Simulation summary

Within r²SCAN, copper(III) fluoride (Pm-3m) is found to have an atomic volume of 12.9 Å3/atom.

CsCuF3 (C2/c) was studied in r²SCAN, where its atomic volume equals 18.2 Å3/atom.